Computed values

| Formula | Space group | System | Functional | Remark | Result |
|---|---|---|---|---|---|
| diamond cubic Si | Fd-3m | interstitial Pd | DFT-HSE06 | - | shortest Pd–Si bond length, q = 0 2.44 Å |
| gallium-doped Si$_3$Ge (P-4m2) containing 7.5×10²⁰ cm⁻³ of substitutional Ga_Si (2.08% of that sublattice) | - | ordered alloy, periodic array of neutral dopants, site beside 2 Si and 2 Ge, at the undoped r2SCAN lattice, site symmetry mm2, no spin-orbit coupling | DFT-r2SCAN | the same calculation in HSE06 missed its lab check; another form is close in energy, and other methods may prefer it | theoretical ΔE$_g$ (undoped host, same hole density, jellium background) 0.016 eV; optical effective mass for the same hole doping modelled by a uniform neutralising background instead of dopants 0.345 mₑ; unscreened plasma energy of the undoped host at the same hole concentration with a jellium background 1.74 eV |
| non-crystalline Si$_3$N$_4$ with 4.3 surface NH$_2$ and 4.3 surface NH per square nanometer | - | WCl5 adsorbed, A = 1.16 nm², P = 10 Pa | transition-state theory on optB88-vdW//r2SCAN+rVV10 | not checked against measurements; includes a surface proton's move; one patch of a glass that a learned potential made; the slab has a lower form | common logarithm of the fraction of sites occupied by the intact molecule at equilibrium at 250 °C, disregarding reactions 0.0 |
| amorphous InGaZnO_x (In/Ga/Zn molar ratio 4/1/1) | - | O atom (bonded to 2 In and 1 Zn; 3.87 Å from the defect) at an O vacancy (charge 0; the missing O was bonded to 2 In, 1 Ga and 1 Zn; nearest metals Ga at 1.3 Å, In at 2.0 Å, In at 2.4 Å, Zn at 2.5 Å and In at 3.5 Å) | LAK on r2SCAN geometries | such values missed their lab check; a learned potential made the glass; the sign means little, as η is near 1 | nuclear quadrupole coupling constant C_Q of ¹⁷O 4.34 MHz |
| gas-phase reaction RhI2 → RhI + I | - | - | a collision-limit estimate on r2SCAN-D4//PBE0-D3(BJ) | not checked against measurements; a ground state's spin is unsure; spin-orbit coupling is treated only roughly; the program warned about an electronic state | upper bound on log10(k∞/s⁻¹) at 200 °C -8.9; upper bound on log10(k∞/s⁻¹) at 300 °C -4.5; upper bound on log10(k∞/s⁻¹) at 400 °C -1.4 |
| bare non-crystalline InGaZnO$_4$ | - | C atom (bonded to 2 C and 2 Co) of intact adsorbed dicobalt hexacarbonyl tert-butylacetylene, surface concentration Γ = 0.86 nm⁻² | HSE06 ΔSCF on r2SCAN+rVV10 geometries | its lab check passed, but had no case like this; one small patch, and a learned potential made the glass | C 1s binding energy (referenced to the vacuum level of the adsorbate-free surface, calibrated to one measured line) 290.27 eV |
| conversion of adsorbed C$_2$H$_5$ and adsorbed oxygen into adsorbed C$_2$H$_4$ and adsorbed OH on Ir(211) | - | - | harmonic transition-state theory on r2SCAN+rVV10//rev-vdW-DF2 | the same calculation in rev-vdW-DF2 missed its lab check on barriers | log₁₀(k$_1$/s⁻¹), forward step, per site with θ = 1 for each adsorbed reactant, T = 200 °C -2.0; log₁₀(k$_1$/s⁻¹), forward step, per site with θ = 1 for each adsorbed reactant, T = 300 °C 0.6; log₁₀(k$_1$/s⁻¹), forward step, per site with θ = 1 for each adsorbed reactant, T = 400 °C 2.4; log10 of the reverse rate constant in s⁻¹ at 300 °C, per site at unit coverages -2.9 |
| gaseous SiMe2Cl⁻ | - | singlet, anion of: chlorodimethylsilicon | ωB97X-D3(BJ) | - | center–ligand internuclear distance R(Si–C) 1.936 Å; R_Si–Cl 2.250 Å; C-Si-C bond angle 97 deg; θ(C–Si–Cl) 96 deg |
| wurtzite GaN with B on 8.33% of the cation sites | - | stress-free, one quasi-random Ga44B4N48 cell | DFT-HSE06 | this method missed its lab check | theoretical bandgap (counting any defect levels) 3.46 eV |
| fourth transition state in the aqueous cleavage of the Si-N bond of Si(NH2)2(OH)-N(SiH3)2 (a cluster model of silicon nitride) by water (helped by H3PO4) | - | 3 further explicit waters, etchant at 1 mol/L, associative path; at this point: H transfer | B3LYP-D4/C-PCM | - | Si–N_LG distance (LG: leaving group) 1.814 Å; imaginary frequency magnitude 686 1/cm |
| zincblende gallium monoarsenide | F$\bar{4}$3m | arsenic–gallium divacancy, charge +1, spin 1/2, about Cs symmetry, nucleus: As with 3 Ga at 2.45 Å, with the most spin | r2SCAN on HSE06 geometries | sensitive to the k-mesh; rough, as it's sensitive to the k-mesh | ⁷⁵As NQCC 61.5 MHz |
| reaction ScCpCl* → Sc(Cp)* + Cl* on Sc/Si-terminated ScSi(010) (axes c < a < b) | - | - | RPBE//rev-vdW-DF2 | the program warned about an electronic state; the top lies below the separated reactants or products | barrier height from the adsorbed reactant to the transition state 0.63 eV |
| decomposition of surface-bound SiHF$_2$ to surface-bound SiF$_2$ and hydrogen adatom on Ru(0001) | - | - | rev-vdW-DF2 | - | Si–H distance in the transition state, breaking bond 2.24 Å; abs(ν$_{imag}$) at the TS, rigid slab 328 1/cm; net Bader charge on the adsorbate in the activated complex 0.08 e |
| amorphous In-Ga oxide (In:Ga = 2:1) | - | O atom (bonded to 1 In and 2 Ga; to 2 In and 2 Ga without the defect; 3.50 Å from the defect) at interstitial H (charge +1; as a hydroxyl; nearest metals Ga at 2.4 Å, In at 2.4 Å, Ga at 2.6 Å, Ga at 2.6 Å and In at 2.8 Å) | DFT-r2SCAN | not checked against measurements; a learned potential made the glass; includes a lasting rearrangement of the glass; without the cell's charged background, about 0.2 eV higher per unit of positive charge; with the core hole its sign may differ | O 1s XPS binding energy shift (initial-state approximation) referenced to the mean of all O sites in the defect-free film -0.41 eV; ΔE$_B$(O 1s, initial state) with respect to the same site in the defect-free cell -0.44 eV |
| gaseous CuF(OH)⁻ | - | singlet, anion of: fluoro(hydroxo)copper | ωB97X-D3(BJ) | - | stockholder (Hirshfeld) charge on Cu 0.08 e; stockholder (Hirshfeld) charge on F -0.55 e; Hirshfeld charge on the hydroxyl group -0.53 e |
| Ti$_3$AuH$_3$ | Pm$\bar{3}$n | r2SCAN-optimized geometry | DFT-r2SCAN | - | ρ₀λ product (constant mean free path approximation) 17.1 ×10⁻¹⁶ Ω m² |